[SevenNet-0 (machine-learned potential)] LuScB₂O₆ [R3̄, rhombohedral], Vac_Sc (q = 0), supercell size: 40 atoms, reference: pure elements: defect formation energy = 13.66 eV
[PET-OMAD-S (machine-learned potential)] Bi₂Si₃O₈Br [P1, triclinic], far configuration: interaction energy of the pair (negative for attraction) = -1.960 eV
[r²SCAN+rVV10] geikielite (magnesium titanate) [R3̄, rhombohedral], Mn_Mg, 1 out of 8: substitution energy = 2.06 eV
[PET-MAD-S 1.6 (machine-learned potential)] Pb₄CdS₅ [Immm, orthorhombic]: energy of formation = -0.70 eV per atom
[HISS] ordered In₀.₂₅Ga₀.₇₅Se₀.₈₇₅S₀.₁₂₅ [Cm, monoclinic]: calculated band gap = 2.12 eV
[PBEsol] ordered LaGa₀.₅Al₂.₅ [Amm2, orthorhombic], (010) slab, 16.5 Å thick film: work function = 3.56 eV
[LDA] SbAs₂Se₆ [C2/c, monoclinic], Sn_As, 1 out of 8: density of states within about 0.4 eV of the Fermi level = 0.284 states/eV per atom
[PBEsol] TaWS4 [Pmmn], sheet, 3 layers: density of states within about 0.2 eV of the Fermi level = 0.410 states/eV per atom
[MS1] Co (cobalt), (0001) slab, thickness ≈ 10 Å, Rh substituted for the outermost Co: net moment = 1.09 μB per atom
[PBEsol] LiFePb₂O₆ [R3, rhombohedral]: net moment = 0.13 μB per atom
[r2SCAN] Ti₃Cr₃CN₅ [P3m1, trigonal] (remark: not the ground state): lattice constant a = 2.988 Å, lattice constant c = 14.53 Å
[r2SCAN] NbMo₁₅ [Pm3̄m, cubic], Vac_Mo (q = 0) (site 3 of 4), 32-atom simulation cell: mean outward shift of the defect site's first shell of neighbours = -0.006 Å, largest shift of a host atom = 0.038 Å
[r2SCAN] SnBiSe₃ [P2₁/m, monoclinic]: lattice constant a = 6.923 Å, lattice constant b = 4.064 Å, lattice constant c = 10.61 Å, density = 6.368 g/cm³, mean distance to the nearest neighbour = 2.811 Å, β of the conventional cell = 99.37 °
[r²SCAN+D3(BJ)] MgIr₈ [I4/mmm, tetragonal], (110) slab, 11.5 Å thick film: work function = 5.44 eV
[PBEsol] NiCu₃Al₂ [P3m1, trigonal], Zn_Al (site 1 of 4), x_Zn = 8.33%: spin polarisation near the Fermi level = -5.47 %, largest spin moment on one atom = 0.176 μB
[LDA] MgSc₂Ge₂ [P4/mbm, tetragonal], (100) slab, 13.9 Å thick film: density of states within about 0.2 eV of the Fermi level = 0.435 states/eV per atom
[r²SCAN-L] ScAgGa [P6̄m2, hexagonal], Ag_Ga (q = 0), supercell size: 36 atoms, reference: pure elements (remark: doubtful: it includes the strain energy of another functional's geometry): defect formation energy = 1.08 eV
[HSE06] Pt₂Cu₃Al₄ [P2/m, monoclinic], Pd_Cu (next to 5 Al, 2 Cu and 3 Pt), 1 out of 12: substitution energy = -1.44 eV
[MS1] Co₂IrCu₃Al₃ [Fmm2, orthorhombic] (remark: doubtful: it includes the strain energy of another functional's geometry): energy of formation = -0.31 eV per atom
[r2SCAN] Hf₂TiTe₆, Vac_Hf (q = 0) in a sheet, 27-atom simulation cell: height between the outermost atoms = 3.603 Å, mean outward shift of the defect site's first shell of neighbours = -0.024 Å, largest shift of a host atom = 0.209 Å
[PET-OMat-S+D3(BJ) (machine-learned potential)] ordered W₀.₈Mo₀.₂S₁.₄Se₀.₆ [Cm, monoclinic]: shear modulus (Hill average) = 36.47 GPa, Young's modulus (Hill average) = 90.27 GPa, Poisson's ratio (Hill average) = 0.238
[r2SCAN] Rh₃Zn₂Sb [P3̄m1, trigonal], (112̄0) slab, 4.3 Å thick film: density of states within about 0.2 eV of the Fermi level = 0.677 states/eV per atom
[PBEsol] Y₂Pd₄Sn [R3̄m, rhombohedral], (101̄1) slab, 3.9 Å thick film: calculated band gap = 0.00 eV
[r2SCAN] B8 aluminum arsenide, Ta_Al, 1 out of 18: lattice constant a = 3.757 Å, lattice constant c = 5.949 Å, mean distance from the doped site to its 6 nearest neighbours = 2.644 Å, change in volume per atom = 0.572 %
[HSE06] Cd₂Zn₄STe₄Se [Cm, monoclinic]: energy of mixing from Cd2Zn4STe5 and Cd2Zn4SSe5 in the Cm structure = 14.16 meV/atom
[BEEF-vdW] MgFe₄Sn₆ [I4̄2m, tetragonal] (remark: doubtful: it includes the strain energy of another functional's geometry): energy of formation = 0.08 eV per atom
[HSEsol] Ba5Bi2P [P-1]: density of states within about 0.4 eV of the Fermi level = 0.495 states/eV per atom
[r²SCAN+D3(BJ)-ATM] CsKSiH₆ [F4̄3m, cubic], Kᵢ (q = 0), 72-atom simulation cell (remark: doubtful: the moment doesn't fit the electron count, so bands are partly filled on this k-mesh): net spin moment of the cell = 0.750 μB, largest spin moment on one atom = 0.009 μB
[PBEsol] LiTiFePt [F4̄3m, cubic], (110) slab, 6.2 Å thick film: work function = 3.93 eV
[r2SCAN] Hf₂VPtN [P4/mmm, tetragonal]: density of states within about 0.4 eV of the Fermi level = 0.676 states/eV per atom
[r²SCAN+SOC] ordered InP₀.₅As₀.₅ [Pca2₁, orthorhombic] (remark: doubtful: the gap is so narrow that the bands may be crossed or inverted): calculated band gap = 0.02 eV
[WC] BaCaMn₂O₅ [P4/mmm, tetragonal] (remark: not the ground state): density of states within about 0.4 eV of the Fermi level = 0.252 states/eV per atom, spin polarisation near the Fermi level = 42.69 %, largest spin moment on one atom = 3.332 μB